DFT results

1. Hf(OiPr)4 adsorbed on bare Ru(0001), coverage 0.63 per nm², intact: rev-vdW-DF2 (remark: the same calculation in r2SCAN+rVV10 missed its lab check; counts from the monomer, though the vapour can be largely dimers) adsorbate binding energy E_b (more negative = stronger binding) -2.71 eV
2. TiI4 on an a-SiO2 surface with an OH density of 4.1 nm⁻², coverage 0.69 per nm², intact: RPBE-D3//r²SCAN+rVV10 (remark: the same calculation in r2SCAN+rVV10 missed its lab check; one small patch, and a learned potential made the glass; the surface is metastable, as it has a lower form) adsorbate binding energy E_b (more negative = stronger binding) -0.54 eV
3. NHNH/Rh(211): RPBE//rev-vdW-DF2 (remark: the same calculation in rev-vdW-DF2 missed its lab check) adsorption energy ΔE_ads (exothermic negative) -1.52 eV, formation energy referenced to gas-phase NH3 and H2 1.73 eV
4. adsorbed HF on the hydroxylated (001) surface of monoclinic ZrO2, with 7.5 bridging OH groups per nm², coverage 0.93 per nm², intact: rev-vdW-DF2//r²SCAN+rVV10 (remark: not checked against measurements; at best metastable, as a reacted form is lower in r2SCAN+rVV10) adsorbate binding energy E_b (more negative = stronger binding) -0.49 eV
5. SiMe2(NMe2)2 adsorbed on bare Ta(110), coverage 0.81 per nm², intact: r²SCAN+rVV10 (remark: this method missed its lab check; at best metastable, as a reacted form is lower in r2SCAN+rVV10) adsorbate binding energy E_b (more negative = stronger binding) -1.77 eV
6. NH-precovered Ir(111) (3.9 NH per nm²) with adsorbed N2, 1.03 nm² cell: optB88-vdW//rev-vdW-DF2 (remark: the same calculation in rev-vdW-DF2 missed its lab check on clean surfaces; the layer rearranges into a lower form than its reference; the search may have missed a lower arrangement of the layer) adsorption energy ΔE_ads (exothermic negative) -0.56 eV, ΔΔE_ads vs. clean surface (positive = weaker binding) 0.04 eV
7. Ti(OiPr)4 adsorbed on β-Si3N4(0001) with 6.0 F and 6.0 NH per nm², coverage 0.67 per nm², intact: ωB97M-V//r²SCAN+rVV10 (remark: not checked against measurements) adsorbate binding energy E_b (more negative = stronger binding) -1.17 eV
8. BF3 adsorbed on chlorinated monoclinic HfO2(-111), with 2.3 terminal Cl and 6.9 bridging Cl per nm², coverage 0.76 per nm², intact: HSE06-D3//r²SCAN+rVV10 (remark: not checked against measurements) adsorbate binding energy E_b (more negative = stronger binding) -0.28 eV
9. NF3 adsorbed on silicon (100)-(2×1) with one NH2 and one H on every dimer, the NH2 groups lined up on the same side of the row, coverage 0.85 per nm², intact: r²SCAN+rVV10 (remark: not checked against measurements; at best metastable, as a reacted form is lower in r2SCAN+rVV10) adsorbate binding energy E_b (more negative = stronger binding) -0.18 eV
10. GaEt3 adsorbed on bare cubic TaN(100), distorted, coverage 0.65 per nm², intact: vdW-DF2 (remark: the same calculation in r2SCAN+rVV10 missed its lab check; the thin slab distorts; the surface is metastable, as it has a lower form) adsorbate binding energy E_b (more negative = stronger binding) -1.03 eV
11. Cl adatom on amorphous Al2O3 with 7.2 OH/nm², coverage 0.90 per nm²: ωB97M-V//r²SCAN+rVV10 (remark: not checked against measurements; one small patch, and a learned potential made the glass; the surface is metastable, as it has a lower form; a bond of the surface opens) adsorbate binding energy E_b (more negative = stronger binding) -0.83 eV, energy of adsorption from half an isolated Cl2 molecule 0.42 eV
12. N2 adsorbed on Mo/Si-terminated tetragonal MoSi2(110): optB88-vdW//rev-vdW-DF2 (remark: the same calculation in rev-vdW-DF2 missed its lab check) adsorption energy ΔE_ads (exothermic negative) -1.00 eV, formation energy referenced to gas-phase NH3 and H2 0.55 eV
13. AlMe3 adsorbed on a free monolayer of WS2, coverage 0.72 per nm², intact: HSE06-D3//r²SCAN+rVV10 (remark: not checked against measurements; counts from the monomer, though the vapour can be largely dimers) adsorbate binding energy E_b (more negative = stronger binding) -0.80 eV
14. N2H4 on the bare surface of amorphous InGaZnO4, coverage 0.86 per nm², intact: RPBE-D3//r²SCAN+rVV10 (remark: not checked against measurements; one small patch, and a learned potential made the glass) adsorbate binding energy E_b (more negative = stronger binding) -1.88 eV
15. H2O adsorbed on the clean W(110) surface, coverage 0.88 per nm², intact: r²SCAN+rVV10 (remark: this method missed its lab check) adsorbate binding energy E_b (more negative = stronger binding) -0.86 eV
16. AlMe2Cl adsorbed on bare rutile TiO2(110), coverage 0.87 per nm², intact: r²SCAN+rVV10 (remark: not checked against measurements; depends on the slab's thickness; counts from the monomer, though the vapour can be largely dimers) adsorbate binding energy E_b (more negative = stronger binding) -2.10 eV
17. SiH4 adsorbed on the clean Au(111) surface, coverage 0.86 per nm², intact: r²SCAN+rVV10 (remark: this method missed its lab check; the real surface's reconstruction is left out) adsorbate binding energy E_b (more negative = stronger binding) -0.33 eV
18. acetylacetone (enol) adsorbed on bare Si0.5Ge0.5(100), with buckled dimers (p(2×2)), coverage 0.82 per nm², intact: rev-vdW-DF2//r²SCAN+rVV10 (remark: the same calculation in r2SCAN+rVV10 missed its lab check; one random arrangement of the alloy) adsorbate binding energy E_b (more negative = stronger binding) -1.63 eV
19. AlMe2Cl on clean Ti(0001), coverage 0.84 per nm², intact: r²SCAN+rVV10 (remark: this method missed its lab check; the slab's magnetism is unchecked; the slab's magnetism is probably much exaggerated; counts from the monomer, though the vapour can be largely dimers; at best metastable, as a reacted form is lower in r2SCAN+rVV10) adsorbate binding energy E_b (more negative = stronger binding) -2.27 eV
20. SiHCl3 on the 2×1 reconstructed Ge(100) surface terminated by one H per dimer atom, coverage 0.78 per nm², intact: HSE06-D3//r²SCAN+rVV10 (remark: not checked against measurements) adsorbate binding energy E_b (more negative = stronger binding) -0.47 eV
21. BuOH adsorbed on bare α-MoO3(010), coverage 0.77 per nm², intact: rev-vdW-DF2//r²SCAN+rVV10 adsorbate binding energy E_b (more negative = stronger binding) -0.39 eV
22. H2S on the bare TiN(100) surface, coverage 0.86 per nm², intact: rev-vdW-DF2 (remark: the same calculation in r2SCAN+rVV10 missed its lab check; the program warned about an electronic state) adsorbate binding energy E_b (more negative = stronger binding) -0.52 eV
23. C2H6* on Si-terminated HfSi(210) (cell axes b < c < a): optB88-vdW//rev-vdW-DF2 (remark: the same calculation in rev-vdW-DF2 missed its lab check) adsorption energy ΔE_ads (exothermic negative) -0.45 eV, formation energy referenced to gas-phase CH4 and H2 0.26 eV
24. aniline adsorbed on hydroxylated wurtzite ZnO(10-10), with 3.0 terminal OH, 3.0 bridging OH and 3.0 H2O per nm², coverage 0.75 per nm², intact: r²SCAN+rVV10 (remark: not checked against measurements) adsorbate binding energy E_b (more negative = stronger binding) -0.87 eV
25. CH3CHCH2 on Co/Si-terminated CoSi(100): RPBE//rev-vdW-DF2 (remark: the same calculation in rev-vdW-DF2 missed its lab check) adsorption energy ΔE_ads (exothermic negative) -0.49 eV, formation energy referenced to gas-phase CH4 and H2 2.55 eV
26. SiCl2 on Si-precovered (8.8 nm⁻²), Si-terminated C54-TiSi2(111), 1.36 nm² cell: r²SCAN+rVV10//rev-vdW-DF2 (remark: the same calculation in rev-vdW-DF2 missed its lab check on clean surfaces) adsorption energy ΔE_ads (exothermic negative) -2.24 eV, ΔΔE_ads vs. clean surface (positive = weaker binding) -0.03 eV
27. pyridine adsorbed on fluorinated bixbyite In2O3(111), with 3.4 bridging F per nm², coverage 0.56 per nm², intact: HSE06-D3//r²SCAN+rVV10 (remark: not checked against measurements) adsorbate binding energy E_b (more negative = stronger binding) -1.49 eV
28. SiF(CH3)3 adsorbed on Pt(111): RPBE//rev-vdW-DF2 (remark: the same calculation in rev-vdW-DF2 missed its lab check) adsorption energy ΔE_ads (exothermic negative) 0.31 eV, formation energy with CH4(g), SiH4(g), HF(g) and H2(g) as reference species 0.05 eV
29. TaH3Cp2 adsorbed on Si-terminated TaSi2(10-12): r²SCAN+rVV10//rev-vdW-DF2 (remark: the same calculation in rev-vdW-DF2 missed its lab check) adsorption energy ΔE_ads (exothermic negative) -1.54 eV, formation energy with Ta(s), CH4(g) and H2(g) as reference states 10.60 eV
30. SiHI3(ads) on Mo3Si(110) with Si termination: optB88-vdW//rev-vdW-DF2 (remark: the same calculation in rev-vdW-DF2 missed its lab check) adsorption energy ΔE_ads (exothermic negative) -2.30 eV, formation energy (gas-phase references: HI, SiH4, H2) -4.37 eV
31. atomic O adsorbed on GaN(0001), with three Cl for every four top Ga atoms, coverage 0.95 per nm²: HSE06-D3//r²SCAN+rVV10 (remark: not checked against measurements; the slab has an unscreened polarization field; a bond of the surface opens) adsorbate binding energy E_b (more negative = stronger binding) -2.29 eV, energy of adsorption from half an isolated O2 molecule 0.42 eV
32. hexafluorobutadiene adsorbed on a free monolayer of MoS2, with one top S in 16 missing, coverage 0.72 per nm², intact: rev-vdW-DF2//r²SCAN+rVV10 (remark: not checked against measurements) adsorbate binding energy E_b (more negative = stronger binding) -0.40 eV